DFT results

## SnTeS$_4$ (P$\bar{1}$, #2), -0.5% (100) biaxial strain
r²SCAN+D3(BJ) results
longest center-to-vertex distance in the Te coordination polyhedron: 2.881 angstrom
lattice strain perpendicular to the (100) planes: 0.238 %

## Ir3Se2Te4 (C2/m), -1.5% uniaxial strain along [100]
r2SCAN results
longest center-to-vertex distance in the Te coordination polyhedron: 2.876 angstrom
avg. transverse strain ε$_T$: 0.515 %

## Al$_3$Ga$_3$S$_6$TeSe$_2$ (Cm, #8), +3% (001) biaxial strain
HSE06 results
longest center-to-vertex distance in the Te coordination polyhedron: 2.531 angstrom
lattice strain perpendicular to the (001) planes: -1.961 %

## Pb$_2$HgSnTeSe$_3$ (Pm, #6), under an applied pressure of 6 GPa
r2SCAN results
longest center-to-vertex distance in the Te coordination polyhedron: 3.106 angstrom
volume strain ε$_V$: -10.81 %

## SnPb$_2$TeO$_4$Br$_2$ (Amm2, #38), +1.2% (100) biaxial strain
HSE06 results
longest center-to-vertex distance in the Te coordination polyhedron: 1.994 angstrom
lattice strain perpendicular to the (100) planes: -0.437 %

## Sc2Te3 (Fddd)
HSE06 results
longest center-to-vertex distance in the Te coordination polyhedron: 2.954 angstrom

## CdHgZn$_2$Te$_4$ (Pm, #6), -1.2% (001) biaxial strain
HSE06 results
longest center-to-vertex distance in the Te coordination polyhedron: 2.811 angstrom
lattice strain perpendicular to the (001) planes: 1.061 %

## IrAsTe (Pca2$_1$, #29)
HSE06 results
longest center-to-vertex distance in the Te coordination polyhedron: 2.654 angstrom

## AgTlMnTe$_2$ (F222, #22), under an applied pressure of 1.5 GPa
HSE06 results
longest center-to-vertex distance in the Te coordination polyhedron: 2.810 angstrom
volume strain ε$_V$: -4.921 %

## Pb$_3$Hg$_2$S$_2$Te$_3$ (Cm, #8), uniaxially strained by +1.6% along [010]
PBEsol results
longest center-to-vertex distance in the Te coordination polyhedron: 3.217 angstrom
avg. transverse strain ε$_T$: -0.526 %

## K2SrCd2Te4 (C2/m), -0.8% biaxial strain in the (010) plane
HSE06 results
longest center-to-vertex distance in the Te coordination polyhedron: 2.974 angstrom
lattice strain perpendicular to the (010) planes: 0.336 %

## C$_{12}$H$_8$N$_2$Te$_4$ (P$\bar{1}$, #2), +1% (001) biaxial strain
r²SCAN+D3(BJ) results
longest center-to-vertex distance in the Te coordination polyhedron: 2.065 angstrom
lattice strain perpendicular to the (001) planes: -2.450 %

## Cd$_2$Hg$_2$Te$_3$S (P1, #1)
HSE06 results
longest center-to-vertex distance in the Te coordination polyhedron: 2.854 angstrom

## ZrSnTe$_{10}$ (Amm2, #38), under an applied pressure of 8 GPa
r²SCAN+rVV10 results
longest center-to-vertex distance in the Te coordination polyhedron: 3.845 angstrom
volume strain ε$_V$: -19.43 %

## Zr$_2$TaS$_5$Te (Cm, #8), -0.5% (001) biaxial strain
r²SCAN+D3(BJ) results
longest center-to-vertex distance in the Te coordination polyhedron: 2.894 angstrom
lattice strain perpendicular to the (001) planes: 0.287 %

## MgHg2ZnTe4 (Pmm2), -3% uniaxial strain along [001]
HSE06 results
longest center-to-vertex distance in the Te coordination polyhedron: 2.837 angstrom
avg. transverse strain ε$_T$: 1.172 %

## Cu$_2$Te (Cmcm, #63), +1% (010) biaxial strain
r²SCAN+D3(BJ) results
longest center-to-vertex distance in the Te coordination polyhedron: 2.543 angstrom
lattice strain perpendicular to the (010) planes: -1.052 %

## Ge$_2$BiSc$_3$Te$_8$ (Pm, #6), uniaxially strained by +0.5% along [010]
r²SCAN+rVV10 results
longest center-to-vertex distance in the Te coordination polyhedron: 3.362 angstrom
avg. transverse strain ε$_T$: -0.144 %

## β-TeO$_2$ (Pbca, #61), under an applied pressure of 2 GPa
HSE06+D3 results
longest center-to-vertex distance in the Te coordination polyhedron: 2.120 angstrom
volume strain ε$_V$: -6.090 %

## ordered SnSe$_{0.5}$Te$_{0.5}$ (Cm, #8), uniaxially strained by -1% along [100]
r²SCAN+rVV10 results
longest center-to-vertex distance in the Te coordination polyhedron: 3.393 angstrom
avg. transverse strain ε$_T$: 0.159 %

## AcLaTl$_2$Te$_3$Se (C2/m, #12), +0.5% (001) biaxial strain
HSE06 results
longest center-to-vertex distance in the Te coordination polyhedron: 3.501 angstrom
lattice strain perpendicular to the (001) planes: -0.455 %

## PbSnTeSe (Pmm2)
HSE06 results
longest center-to-vertex distance in the Te coordination polyhedron: 3.295 angstrom

## PdSiTe (Pca2$_1$, #29), +1% (100) biaxial strain
r2SCAN results
longest center-to-vertex distance in the Te coordination polyhedron: 2.845 angstrom
lattice strain perpendicular to the (100) planes: -0.543 %

## W$_3$ZrS$_6$Te$_2$ (Imm2, #44), uniaxially strained by -2% along [001]
r²SCAN+D3(BJ) results
longest center-to-vertex distance in the Te coordination polyhedron: 2.733 angstrom
avg. transverse strain ε$_T$: 0.351 %

## Cd$_3$Zn$_2$STe$_4$ (Cm, #8), under an applied pressure of 2 GPa
HSE06 results
longest center-to-vertex distance in the Te coordination polyhedron: 2.811 angstrom
volume strain ε$_V$: -3.942 %

## Cd$_4$Zn$_4$Se$_7$Te (Pmm2, #25)
HSE06 results
longest center-to-vertex distance in the Te coordination polyhedron: 2.780 angstrom

## PdTeO$_3$ (P2$_1$/m, #11), +2% (001) biaxial strain
r²SCAN+rVV10 results
longest center-to-vertex distance in the Te coordination polyhedron: 1.961 angstrom
lattice strain perpendicular to the (001) planes: -1.767 %